Calculated properties

We ran HSE06 on r2SCAN geometries on an In atom (bonded to 5 O; 3.26 Å from the defect) at an O vacancy holding two H (charge 0; as two H on metals; the missing O was bonded to 1 In, 1 Ga and 1 Zn; nearest metals Ga at 1.8 Å, Zn at 2.2 Å, In at 2.3 Å, Zn at 2.8 Å and Ga at 3.6 Å) in glassy InGaZnO4 (remark: such values missed their lab check, which had only other elements; a learned potential made the glass; includes a lasting rearrangement of the glass) and found that its QCC C_Q for In-115 is -314 MHz.